Relaxed structures from a DFT study of interstitial H at the asymmetric 52.2° grain boundary (3 -4 0)/(2 -11 10) (Σ75) in bcc Mo

They can include metastable forms and reference structures, such as a clean host or a free molecule. Learned potentials proposed many of the starting structures, and made any amorphous part.

The boundary with its guest (H2Mo294), relaxed in r2SCAN:
296
Lattice="9.4523 0 -0.0023 -3.1508 15.7539 -0.0082 2.7991 -1.0704 31.3675" pbc="T T T"
Mo -1.575 7.877 0
Mo 1.574 7.876 0.005
Mo 4.719 7.86 -0.005
Mo 0.028 5.67 0.307
Mo 3.178 5.674 0.3
Mo 6.327 5.67 0.301
Mo 1.613 3.465 0.604
Mo 4.762 3.464 0.609
Mo 7.913 3.463 0.615
Mo 0.013 1.252 0.931
Mo 3.171 1.251 0.929
Mo 6.311 1.252 0.931
Mo -1.593 14.808 1.27
Mo 1.555 14.808 1.288
Mo 4.701 14.809 1.277
Mo -0.042 12.623 1.596
Mo 3.102 12.617 1.604
Mo 6.256 12.62 1.592
Mo -1.619 10.405 1.891
Mo 1.534 10.401 1.901
Mo 4.687 10.403 1.896
Mo 0.005 8.178 2.204
Mo 3.154 8.172 2.212
Mo 6.289 8.178 2.205
Mo 1.618 5.975 2.532
Mo 4.765 5.991 2.528
Mo 7.919 5.98 2.523
Mo 0.057 3.797 2.804
Mo 3.212 3.806 2.792
Mo 6.362 3.804 2.801
Mo 1.616 1.568 3.085
Mo 4.768 1.566 3.114
Mo 7.904 1.557 3.115
Mo -0.04 15.111 3.526
Mo 3.094 15.116 3.53
Mo 6.256 15.112 3.495
Mo -1.655 12.947 3.805
Mo 1.482 12.986 3.846
Mo 4.651 12.967 3.813
Mo 3.076 10.674 4.036
Mo 6.218 10.748 4.072
Mo -0.081 10.75 4.06
Mo 7.845 8.472 4.34
Mo 1.608 8.45 4.406
Mo 4.709 8.488 4.431
Mo 0.088 6.241 4.805
Mo 3.238 6.276 4.782
Mo 6.393 6.253 4.78
Mo 1.715 4.099 5.027
Mo 4.863 4.13 5.007
Mo 8.016 4.11 5.028
Mo 0.135 1.889 5.165
Mo 3.272 1.907 5.171
Mo 6.408 1.91 5.205
H 2.975 11.627 5.603
Mo -1.734 15.419 5.731
Mo 4.519 15.397 5.838
Mo 1.359 15.445 6.044
Mo -0.243 13.261 6.145
Mo 6.108 13.338 6.116
Mo 1.345 10.998 6.232
Mo 4.622 11.115 6.248
Mo 7.676 11.063 6.217
Mo 2.896 13.361 6.189
Mo -0.1 8.768 6.322
Mo 6.274 8.74 6.458
Mo 3.188 8.722 6.658
Mo 4.958 6.559 7.128
Mo 8.222 1.905 7.225
Mo 3.469 4.302 7.222
Mo 1.813 6.392 7.231
Mo 8.13 6.574 7.209
Mo 1.986 1.904 7.27
Mo 5.122 2.188 7.338
Mo 0.293 4.18 7.256
Mo 6.652 4.41 7.295
Mo 1.08 8.801 8.399
Mo 7.848 9.45 8.439
Mo 5.215 10.13 8.467
Mo 2.642 11.03 8.474
Mo -0.052 11.681 8.518
Mo 6.779 12.376 8.511
Mo 4.204 13.198 8.53
Mo 1.478 13.899 8.614
Mo -1.159 14.678 8.592
Mo 5.678 15.393 8.735
Mo 6.169 0.294 8.923
Mo 3.479 1.006 9.207
Mo 0.714 1.905 9.398
Mo 7.552 2.706 9.455
Mo 2.285 4.101 9.54
Mo 4.935 3.384 9.57
Mo 9.125 4.908 9.662
Mo 6.503 5.609 9.71
Mo 3.927 6.288 9.705
Mo 1.375 6.952 10.103
Mo 8.242 7.713 10.204
Mo 5.621 8.403 10.251
Mo 3.059 9.199 10.413
Mo 0.429 10.001 10.596
Mo 7.252 10.706 10.647
Mo 4.638 11.442 10.69
Mo 2.008 12.203 10.764
Mo -0.65 12.927 10.815
Mo 6.189 13.662 10.872
Mo 3.552 14.386 10.974
Mo 0.896 15.08 11.098
Mo 1.391 0.064 11.234
Mo 8.185 0.798 11.342
Mo 5.56 1.528 11.461
Mo 2.915 2.266 11.593
Mo 9.733 3.028 11.709
Mo 7.104 3.762 11.799
Mo 4.472 4.502 11.868
Mo 1.873 5.215 11.994
Mo 8.692 5.95 12.127
Mo 6.083 6.68 12.203
Mo 3.49 7.424 12.329
Mo 0.877 8.164 12.481
Mo 7.707 8.906 12.578
Mo 5.111 9.64 12.675
Mo 2.513 10.391 12.782
Mo -0.127 11.143 12.885
Mo 6.693 11.88 12.965
Mo 4.073 12.606 13.049
Mo 1.434 13.335 13.147
Mo -1.206 14.071 13.242
Mo 5.608 14.793 13.342
Mo 6.119 -0.235 13.45
Mo 3.486 0.5 13.563
Mo 10.292 1.227 13.67
Mo 7.656 1.96 13.777
Mo 5.029 2.697 13.885
Mo 2.408 3.435 13.989
Mo 9.23 4.17 14.097
Mo 6.602 4.904 14.205
Mo 3.995 5.643 14.304
Mo 1.382 6.378 14.426
Mo 8.21 7.114 14.537
Mo 5.597 7.857 14.643
Mo 2.994 8.599 14.754
Mo 0.372 9.341 14.865
Mo 7.197 10.079 14.972
Mo 4.583 10.819 15.073
Mo 1.961 11.554 15.176
Mo -0.671 12.289 15.277
Mo 6.15 13.022 15.377
Mo 3.517 13.753 15.475
Mo 0.883 14.481 15.578
Mo 7.697 15.21 15.673
Mo 8.21 0.185 15.79
Mo 5.576 0.913 15.892
Mo 2.943 1.644 15.991
Mo 9.764 2.377 16.091
Mo 7.132 3.111 16.192
Mo 4.51 3.847 16.294
Mo 1.896 4.587 16.395
Mo 8.721 5.324 16.503
Mo 6.099 6.067 16.614
Mo 3.496 6.808 16.725
Mo 0.883 7.552 16.831
Mo 7.711 8.287 16.942
Mo 5.098 9.022 17.064
Mo 2.491 9.761 17.162
Mo -0.137 10.496 17.27
Mo 6.685 11.231 17.379
Mo 4.063 11.968 17.483
Mo 1.436 12.706 17.59
Mo -1.199 13.438 17.697
Mo 5.607 14.166 17.804
Mo 2.974 14.901 17.918
Mo 3.485 -0.128 18.025
Mo 10.299 0.594 18.126
Mo 7.659 1.33 18.22
Mo 5.02 2.059 18.318
Mo 2.4 2.786 18.402
Mo 9.22 3.523 18.482
Mo 6.58 4.275 18.586
Mo 3.982 5.026 18.693
Mo 1.386 5.76 18.789
Mo 8.216 6.501 18.887
Mo 5.603 7.242 19.039
Mo 3.01 7.986 19.165
Mo 0.401 8.716 19.24
Mo 7.219 9.451 19.374
Mo 4.621 10.164 19.499
Mo 1.989 10.904 19.569
Mo -0.64 11.637 19.659
Mo 6.178 12.4 19.775
Mo 3.533 13.138 19.907
Mo 0.907 13.868 20.026
Mo 7.702 14.601 20.134
Mo 8.197 -0.414 20.269
Mo 5.541 0.28 20.394
Mo 2.904 1.004 20.495
Mo 9.743 1.739 20.553
Mo 7.085 2.463 20.603
Mo 4.455 3.223 20.677
Mo 1.841 3.96 20.721
Mo 8.664 4.665 20.771
Mo 6.034 5.466 20.954
Mo 3.472 6.262 21.116
Mo 0.85 6.953 21.164
Mo 7.718 7.714 21.264
Mo 5.166 8.377 21.662
Mo 2.59 9.057 21.658
Mo -0.032 9.758 21.706
Mo 6.808 10.565 21.828
Mo 4.158 11.282 21.798
Mo 1.541 11.959 21.913
Mo 8.379 12.761 21.969
Mo 5.614 13.66 22.161
Mo 2.924 14.372 22.444
Mo 3.415 -0.728 22.633
Mo 10.251 -0.012 22.776
Mo 7.615 0.767 22.753
Mo 4.889 1.468 22.837
Mo 9.145 2.985 22.85
Mo 2.313 2.289 22.856
Mo 6.451 3.636 22.894
Mo 3.877 4.536 22.9
Mo 1.245 5.215 22.929
Mo 8.013 5.864 22.969
Mo 3.971 12.477 24.03
Mo 7.28 8.274 24.136
Mo 2.441 10.256 24.072
Mo 5.624 10.363 24.145
Mo 8.8 10.486 24.112
Mo 0.871 12.761 24.142
Mo 7.107 12.762 24.097
Mo 0.963 8.092 24.158
Mo 4.135 8.107 24.24
Mo 5.905 5.944 24.71
Mo 2.819 5.925 24.91
Mo 9.193 5.898 25.045
Mo 4.471 3.551 25.12
Mo 7.748 3.668 25.135
Mo 6.197 1.304 25.178
Mo 9.336 1.404 25.223
Mo 1.417 3.602 25.151
Mo 7.734 -0.779 25.324
Mo 2.984 1.327 25.252
Mo 4.574 -0.731 25.53
Mo 10.827 -0.753 25.637
H 6.125 3.057 25.754
Mo 2.685 12.756 26.162
Mo 5.821 12.759 26.196
Mo 8.958 12.777 26.202
Mo 1.077 10.556 26.34
Mo 7.378 10.567 26.341
Mo 4.23 10.536 26.361
Mo 2.7 8.412 26.587
Mo 5.855 8.389 26.585
Mo 9.005 8.424 26.563
Mo 4.384 6.178 26.937
Mo 1.248 6.194 27.028
Mo 7.484 6.216 26.962
Mo 2.875 3.918 27.296
Mo 9.173 3.915 27.308
Mo 6.017 3.992 27.331
Mo 7.611 1.68 27.521
Mo 4.442 1.698 27.555
Mo 10.748 1.719 27.563
Mo 5.998 -0.45 27.838
Mo 9.132 -0.445 27.842
Mo 2.837 -0.446 27.872
Mo 1.189 13.109 28.253
Mo 4.325 13.1 28.254
Mo 7.477 13.097 28.282
Mo 2.731 10.862 28.567
Mo 5.881 10.859 28.576
Mo 9.036 10.869 28.564
Mo 1.174 8.685 28.844
Mo 4.328 8.675 28.84
Mo 7.475 8.69 28.836
Mo 2.804 6.488 29.162
Mo 5.938 6.494 29.156
Mo 9.088 6.488 29.164
Mo 4.406 4.263 29.471
Mo 7.559 4.265 29.466
Mo 10.712 4.261 29.477
Mo 2.837 2.045 29.776
Mo 5.991 2.049 29.763
Mo 9.135 2.043 29.772
Mo 4.392 -0.143 30.091
Mo 7.538 -0.142 30.08
Mo 10.686 -0.142 30.097
Mo 2.782 13.413 30.436
Mo 5.922 13.414 30.438
Mo 9.08 13.414 30.436
Mo 1.18 11.203 30.752
Mo 4.331 11.201 30.758
Mo 7.48 11.201 30.763
Mo 2.766 8.995 31.067
Mo 5.914 8.992 31.068
Mo 9.065 8.996 31.06

The boundary with its guests taken out again (Mo294), relaxed in r2SCAN:
294
Lattice="9.4523 0 0.0012 -3.1508 15.7539 0.0046 2.7954 -1.0781 31.3413" pbc="T T T"
Mo -1.575 7.877 0
Mo 1.575 7.876 0.005
Mo 0.03 5.672 0.308
Mo 3.179 5.676 0.3
Mo 6.327 5.672 0.3
Mo 1.614 3.466 0.607
Mo 4.763 3.466 0.61
Mo 7.914 3.464 0.616
Mo 0.013 1.252 0.932
Mo 3.171 1.252 0.928
Mo 6.312 1.252 0.932
Mo -1.594 14.808 1.268
Mo 1.553 14.809 1.284
Mo 4.701 14.809 1.274
Mo -0.043 12.622 1.591
Mo 3.102 12.613 1.603
Mo 6.255 12.619 1.588
Mo -1.621 10.402 1.889
Mo 1.537 10.403 1.91
Mo 4.683 10.406 1.904
Mo 0.005 8.179 2.204
Mo 3.152 8.18 2.218
Mo 6.288 8.178 2.206
Mo 1.618 5.975 2.532
Mo 4.764 5.991 2.527
Mo 7.919 5.981 2.524
Mo 0.06 3.797 2.804
Mo 3.214 3.804 2.794
Mo 6.364 3.805 2.801
Mo 1.621 1.565 3.086
Mo 4.77 1.564 3.11
Mo 7.906 1.554 3.114
Mo -0.042 15.106 3.521
Mo 3.093 15.111 3.53
Mo 6.252 15.109 3.494
Mo -1.658 12.945 3.795
Mo 1.489 12.974 3.837
Mo 4.64 12.963 3.812
Mo 3.066 10.718 4.094
Mo 6.21 10.746 4.068
Mo -0.084 10.753 4.056
Mo 7.845 8.473 4.341
Mo 1.61 8.452 4.404
Mo 4.703 8.488 4.426
Mo 0.088 6.243 4.807
Mo 3.238 6.275 4.782
Mo 6.393 6.255 4.779
Mo 1.718 4.095 5.023
Mo 4.865 4.124 5.004
Mo 8.017 4.109 5.025
Mo 0.136 1.882 5.161
Mo 3.281 1.892 5.174
Mo 6.41 1.899 5.2
Mo -1.738 15.411 5.726
Mo 4.504 15.37 5.857
Mo 1.375 15.391 6.044
Mo 2.902 13.233 6.112
Mo -0.238 13.256 6.135
Mo 6.102 13.32 6.101
Mo 1.394 11.013 6.201
Mo 4.554 11.103 6.212
Mo 7.669 11.068 6.208
Mo -0.096 8.786 6.318
Mo 6.264 8.747 6.455
Mo 3.185 8.736 6.647
Mo 4.956 6.557 7.122
Mo 8.218 1.898 7.213
Mo 3.469 4.298 7.216
Mo 1.809 6.387 7.227
Mo 8.13 6.584 7.201
Mo 1.985 1.899 7.263
Mo 5.123 2.179 7.327
Mo 0.292 4.174 7.25
Mo 6.652 4.409 7.285
Mo 1.091 8.804 8.389
Mo 7.852 9.461 8.426
Mo 5.223 10.162 8.451
Mo 2.647 11.049 8.45
Mo -0.041 11.684 8.495
Mo 6.785 12.391 8.501
Mo 4.201 13.22 8.491
Mo 1.49 13.909 8.583
Mo -1.151 14.682 8.585
Mo 5.682 15.402 8.721
Mo 6.171 0.31 8.929
Mo 3.479 1.017 9.202
Mo 0.715 1.914 9.391
Mo 7.558 2.716 9.444
Mo 2.289 4.106 9.533
Mo 4.939 3.389 9.559
Mo 9.129 4.917 9.65
Mo 6.505 5.616 9.7
Mo 3.929 6.295 9.695
Mo 1.378 6.96 10.094
Mo 8.245 7.721 10.19
Mo 5.621 8.417 10.225
Mo 3.064 9.21 10.398
Mo 0.435 10.011 10.58
Mo 7.259 10.716 10.632
Mo 4.641 11.453 10.672
Mo 2.012 12.215 10.747
Mo -0.642 12.937 10.797
Mo 6.19 13.671 10.858
Mo 3.556 14.395 10.958
Mo 0.899 15.089 11.089
Mo 1.394 0.073 11.225
Mo 8.191 0.807 11.334
Mo 5.564 1.537 11.452
Mo 2.919 2.275 11.584
Mo 9.737 3.038 11.7
Mo 7.108 3.771 11.788
Mo 4.476 4.511 11.858
Mo 1.877 5.224 11.983
Mo 8.694 5.959 12.116
Mo 6.087 6.689 12.188
Mo 3.495 7.435 12.312
Mo 0.881 8.175 12.467
Mo 7.709 8.915 12.562
Mo 5.116 9.649 12.658
Mo 2.517 10.4 12.765
Mo -0.123 11.153 12.87
Mo 6.697 11.89 12.949
Mo 4.077 12.615 13.033
Mo 1.439 13.344 13.131
Mo -1.203 14.08 13.229
Mo 5.611 14.803 13.329
Mo 6.123 -0.226 13.438
Mo 3.49 0.509 13.552
Mo 10.296 1.237 13.66
Mo 7.66 1.97 13.767
Mo 5.034 2.708 13.875
Mo 2.412 3.445 13.979
Mo 9.234 4.18 14.087
Mo 6.605 4.915 14.193
Mo 3.999 5.653 14.292
Mo 1.386 6.388 14.414
Mo 8.214 7.125 14.523
Mo 5.601 7.867 14.629
Mo 2.998 8.609 14.74
Mo 0.376 9.351 14.85
Mo 7.201 10.089 14.957
Mo 4.587 10.828 15.057
Mo 1.965 11.564 15.16
Mo -0.667 12.299 15.26
Mo 6.154 13.031 15.361
Mo 3.521 13.762 15.46
Mo 0.887 14.491 15.564
Mo 1.4 -0.534 15.671
Mo 8.214 0.195 15.777
Mo 5.58 0.924 15.881
Mo 2.947 1.655 15.98
Mo 9.768 2.387 16.081
Mo 7.135 3.122 16.182
Mo 4.514 3.858 16.285
Mo 1.9 4.597 16.385
Mo 8.724 5.335 16.491
Mo 6.103 6.077 16.602
Mo 3.5 6.819 16.712
Mo 0.887 7.561 16.818
Mo 7.715 8.297 16.928
Mo 5.102 9.032 17.049
Mo 2.496 9.771 17.148
Mo -0.133 10.505 17.254
Mo 6.689 11.241 17.362
Mo 4.067 11.978 17.466
Mo 1.441 12.716 17.574
Mo -1.195 13.449 17.681
Mo 5.611 14.177 17.79
Mo 2.978 14.911 17.903
Mo 3.49 -0.117 18.012
Mo 10.304 0.605 18.113
Mo 7.662 1.342 18.21
Mo 5.024 2.071 18.308
Mo 2.404 2.796 18.392
Mo 9.224 3.533 18.472
Mo 6.584 4.285 18.576
Mo 3.985 5.036 18.684
Mo 1.392 5.77 18.779
Mo 8.22 6.511 18.875
Mo 5.606 7.251 19.029
Mo 3.014 7.997 19.153
Mo 0.406 8.727 19.225
Mo 7.224 9.462 19.358
Mo 4.625 10.175 19.483
Mo 1.993 10.914 19.554
Mo -0.636 11.648 19.642
Mo 6.182 12.411 19.757
Mo 3.536 13.148 19.89
Mo 0.91 13.878 20.007
Mo 7.707 14.612 20.117
Mo 8.202 -0.403 20.253
Mo 5.545 0.29 20.384
Mo 2.911 1.015 20.484
Mo 9.743 1.749 20.545
Mo 7.089 2.471 20.594
Mo 4.46 3.233 20.669
Mo 1.842 3.97 20.709
Mo 8.666 4.675 20.761
Mo 6.037 5.476 20.944
Mo 3.48 6.269 21.117
Mo 0.856 6.965 21.152
Mo 7.723 7.726 21.247
Mo 5.172 8.391 21.646
Mo 2.596 9.069 21.641
Mo -0.028 9.769 21.692
Mo 6.812 10.58 21.808
Mo 4.162 11.297 21.782
Mo 1.543 11.97 21.897
Mo 8.386 12.772 21.95
Mo 5.622 13.669 22.139
Mo 2.93 14.376 22.412
Mo 3.419 -0.717 22.62
Mo 10.252 0.004 22.756
Mo 7.611 0.777 22.759
Mo 2.316 2.295 22.84
Mo 9.142 3.002 22.846
Mo 4.9 1.466 22.85
Mo 6.454 3.637 22.891
Mo 3.878 4.524 22.89
Mo 1.249 5.225 22.915
Mo 8.01 5.882 22.953
Mo 3.978 12.507 24.014
Mo 0.971 8.102 24.14
Mo 7.292 8.299 24.114
Mo 2.449 10.277 24.056
Mo 5.632 10.388 24.125
Mo 8.809 10.512 24.091
Mo 0.883 12.788 24.129
Mo 7.116 12.786 24.078
Mo 4.144 8.128 24.22
Mo 5.916 5.95 24.694
Mo 2.837 5.939 24.886
Mo 9.197 5.9 25.024
Mo 1.432 3.617 25.133
Mo 4.546 3.582 25.129
Mo 7.707 3.672 25.14
Mo 2.999 1.366 25.24
Mo 9.339 1.43 25.206
Mo 6.199 1.453 25.229
Mo 7.726 -0.705 25.297
Mo 4.596 -0.685 25.484
Mo 10.839 -0.725 25.615
Mo 2.69 12.787 26.141
Mo 5.82 12.794 26.168
Mo 8.965 12.804 26.18
Mo 1.084 10.577 26.316
Mo 4.236 10.561 26.338
Mo 7.383 10.59 26.319
Mo 9.013 8.443 26.535
Mo 2.708 8.431 26.562
Mo 5.863 8.411 26.559
Mo 4.397 6.198 26.915
Mo 7.491 6.234 26.937
Mo 1.256 6.213 27.001
Mo 6.034 3.968 27.247
Mo 2.89 3.94 27.273
Mo 9.185 3.933 27.286
Mo 4.461 1.723 27.529
Mo 7.612 1.712 27.504
Mo 10.759 1.74 27.547
Mo 2.848 -0.423 27.847
Mo 6.008 -0.425 27.811
Mo 9.143 -0.42 27.82
Mo 1.195 13.132 28.227
Mo 4.33 13.121 28.231
Mo 7.48 13.121 28.256
Mo 2.737 10.881 28.54
Mo 5.887 10.882 28.547
Mo 9.041 10.888 28.537
Mo 1.182 8.704 28.817
Mo 4.337 8.695 28.814
Mo 7.483 8.71 28.809
Mo 2.813 6.508 29.136
Mo 5.949 6.506 29.123
Mo 9.096 6.507 29.137
Mo 4.418 4.279 29.437
Mo 7.564 4.282 29.431
Mo 10.722 4.283 29.452
Mo 5.998 2.072 29.738
Mo 2.846 2.066 29.753
Mo 9.144 2.064 29.75
Mo 4.4 -0.123 30.067
Mo 7.547 -0.123 30.057
Mo 10.694 -0.122 30.073
Mo 2.789 13.434 30.409
Mo 5.93 13.434 30.413
Mo 9.088 13.434 30.409
Mo 1.187 11.222 30.725
Mo 4.338 11.22 30.731
Mo 7.487 11.22 30.735
Mo 2.773 9.014 31.041
Mo 5.922 9.01 31.041
Mo 9.071 9.014 31.034
Mo 7.526 6.81 31.336
